Computed values

formula & space group & system & theory & remark & result \\
\hline
SnGaTi4N2 & P-6m2 & at the lattice parameters of Zr4GaSnN2 & r²SCAN+SOC & - & density of states within about 0.2 eV of the Fermi energy 0.692 states/eV per atom \\
AlCu4Y & F-43m & - & DFT-PBEsol & - & density of states within about 0.2 eV of the Fermi energy 0.145 states/eV per atom; G_H 51.50 GPa; Young's modulus (Voigt–Reuss–Hill average) 135.7 GPa; elastic tensor component C11 173.6 GPa; elastic tensor component C12 99.13 GPa; elastic tensor component C44 64.01 GPa \\
PtLaGe3 & I4mm & +3% axial strain in the [001] direction & hybrid DFT (HSE06) & - & density of states within about 0.2 eV of the Fermi energy 0.185 states/eV per atom; E(ε) − E(0) 6.494 meV per atom; longitudinal stress in uniaxial tension (+) or compression (−) 3.460 GPa \\
GaRuTi & Imma & - & hybrid DFT (HSE06) & - & density of states within about 0.2 eV of the Fermi energy 0.821 states/eV per atom \\
Ag2YSi2 & I4/mmm & - & DFT (LDA) & - & density of states within about 0.2 eV of the Fermi energy 0.205 states/eV per atom \\
SnAgZn2Pd4 & P4/mmm & at the lattice parameters of Pd4Zn2InSn & DFT-PBEsol & - & density of states within about 0.2 eV of the Fermi energy 0.412 states/eV per atom \\
In2Cu3Te2 & R-3m & - & DFT-PBEsol & - & density of states within about 0.2 eV of the Fermi energy 0.258 states/eV per atom; G_H 21.53 GPa; Young's modulus (Voigt–Reuss–Hill average) 54.49 GPa; elastic tensor component C11 55.46 GPa; elastic tensor component C12 26.23 GPa; elastic tensor component C13 26.14 GPa \\
V2Pd & P4/nmm & - & vdW-DF-cx & - & density of states within about 0.2 eV of the Fermi energy 0.884 states/eV per atom \\
NbTiSr2O6 & I4/m & +2% axial strain in the [110] direction & DFT (r2SCAN) & - & density of states within about 0.2 eV of the Fermi energy 0.222 states/eV per atom; E(ε) − E(0) 4.254 meV per atom; longitudinal stress in uniaxial tension (+) or compression (−) 5.321 GPa \\
CaAs2 & Cmcm & - & DFT (r2SCAN) & doubtful & density of states within about 0.2 eV of the Fermi energy 0.179 states/eV per atom \\
InYScAl & F-43m & - & DFT (LDA) & - & density of states within about 0.2 eV of the Fermi energy 0.462 states/eV per atom; average electron speed at the Fermi level 3.358 10⁵ m/s; G_H 28.30 GPa; Young's modulus (Voigt–Reuss–Hill average) 75.66 GPa; elastic tensor component C11 85.99 GPa; elastic tensor component C12 72.74 GPa \\
CaCuAl & P-62m & - & DFT (LDA) & - & density of states within about 0.2 eV of the Fermi energy 0.549 states/eV per atom \\
SnTi3H & Pm-3m & - & BEEF-vdW & - & density of states within about 0.2 eV of the Fermi energy 1.233 states/eV per atom \\
CaZnIn & C2/m & - & DFT (r2SCAN) & - & density of states within about 0.2 eV of the Fermi energy 0.359 states/eV per atom; ħω_p (directional average) 4.198 eV; product of resistivity and electron mean free path, averaged over directions 19.91 10⁻¹⁶ Ω m² \\
PtIrW2 & Pmmm & - & DFT-PBEsol & - & density of states within about 0.2 eV of the Fermi energy 0.564 states/eV per atom; average electron speed at the Fermi level 4.797 10⁵ m/s; G_H 192.4 GPa; Young's modulus (Voigt–Reuss–Hill average) 486.1 GPa; ħω_p (directional average) 5.826 eV; product of resistivity and electron mean free path, averaged over directions 9.537 10⁻¹⁶ Ω m² \\
NiTi2Si2 & P4/mbm & - & DFT (LDA) & - & density of states within about 0.2 eV of the Fermi energy 0.589 states/eV per atom \\
hexagonal Ni3N & - & +2.4% (10-10) biaxial strain, out-of-plane dimension fixed & r²SCAN+rVV10 & - & density of states within about 0.2 eV of the Fermi energy 0.601 states/eV per atom; E(ε) − E(0) 16.18 meV per atom; average in-plane stress (tensile positive) 10.54 GPa \\
InWZr2 & P4/mmm & - & DFT-PBEsol & - & density of states within about 0.2 eV of the Fermi energy 0.598 states/eV per atom; average electron speed at the Fermi level 4.083 10⁵ m/s; G_H 52.96 GPa; Young's modulus (Voigt–Reuss–Hill average) 140.1 GPa; elastic tensor component C11 213.3 GPa; elastic tensor component C12 106.0 GPa \\
Sc2Y2CAs2 & I4/mmm & at the lattice parameters of Y2Sc2CSb2 & rVV10 & - & density of states within about 0.2 eV of the Fermi energy 1.030 states/eV per atom \\
In2H2IBr3 & P3m1 & at the lattice parameters of Sc2H2IBr3 & r²SCAN+D3(BJ) & - & density of states within about 0.2 eV of the Fermi energy 0.154 states/eV per atom \\
CdTi & P-6m2 & - & optB88-vdW & - & density of states within about 0.2 eV of the Fermi energy 0.801 states/eV per atom \\
SrCo2Pb2 & I4/mmm & on the lattice of SrCo2Sn2 & r²SCAN-L & - & density of states within about 0.2 eV of the Fermi energy 0.648 states/eV per atom \\
AlSc3Si2 & Immm & under +1.12% shear between [100] and [010] & DFT-PBEsol & - & density of states within about 0.2 eV of the Fermi energy 0.587 states/eV per atom; E(ε) − E(0) 0.769 meV per atom; shear stress 1.201 GPa \\
ZnCo2Nb & Fm-3m & - & DFT-PBEsol & - & density of states within about 0.2 eV of the Fermi energy 0.660 states/eV per atom; average electron speed at the Fermi level 2.301 10⁵ m/s; near-E_F spin polarization 55.65 %; maximum spin magnetic moment on a single atom 0.538 μB \\